First-principles data

At the ωB97M-V/C-PCM//B3LYP-D4 level, Si–Si bond breaking by HF attack on SiH2(SiH3)-SiH3 in water (cluster model for Si) (4 additional explicit water molecules, 1 M etchant, direct pathway without adduct formation) (remark: this method missed its lab check) shows an effective activation Gibbs energy at 25 °C (maximum rise above the lowest preceding minimum, reactants included) of 117.6 kJ/mol and a log₁₀(k_TST/s⁻¹) per bond (25 °C, [etchant] = 1 M) of -7.8.